Computed values

In3AlNP3 (Amm2); DFT (PBEsol); heat of formation: -0.12 eV per atom
Sr₅N₂Se₂ (No. 12); N12-SX; theoretical energy gap: 1.51 eV
Co₃Ni (No. 194), -1.6% uniaxial strain along [1-100]; MEAM (force field); strain-induced change in total energy: 2.472 meV per atom; stress along the uniaxial loading direction (positive for tension): -4.519 GPa
HfTiMn₃Ge₄ (No. 42); DFT (PBEsol); density of states within about 0.2 eV of the Fermi energy: 0.485 states/eV per atom; spin polarization ratio near the Fermi energy: 7.25 %; highest spin magnetic moment among all atomic sites: 1.961 μB